Computed values

r2SCAN+rVV10 with HSE06 band edges run on F-43m LuNiSb(100) on Fd-3m Ge(100) finished: VBO (LuNiSb relative to Ge) = -0.0606 eV, CBO (LuNiSb relative to Ge) = -0.388 eV
r2SCAN+rVV10 with HSE06 band edges run on P3221 CaIr2P2(10-10) on Fdd2 TiP2S6(110) finished: VBO (CaIr2P2 relative to TiP2S6) = 0.766 eV, CBO (CaIr2P2 relative to TiP2S6) = -0.888 eV
r2SCAN+rVV10 with HSE06 band edges run on InGaP2(100) (P-4m2) [zincblende (110)]/BaTiO3(100) (P4mm), coincidence cell 4 finished: VBO (InGaP2 relative to BaTiO3) = 2.21 eV, CBO (InGaP2 relative to BaTiO3) = 0.705 eV
r2SCAN+rVV10 with HSE06 band edges run on ZnTe(110) (F-43m)/NbRuSb(110) (F-43m), coincidence cell 2 finished: VBO (ZnTe relative to NbRuSb) = -0.426 eV, CBO (ZnTe relative to NbRuSb) = 0.614 eV